DFT results

amorphous InGaZnO4 (cooled at 270 K/ps), In atom (bonded to 5 O at 2.04 to 2.26 Å), defect-free, quenched sample 4 by r2SCAN (remark: such values missed their lab check, which had only other elements; a learned potential made the glass) → ¹¹⁵In NQCC (C_Q) -199 MHz, EFG tensor asymmetry 0.32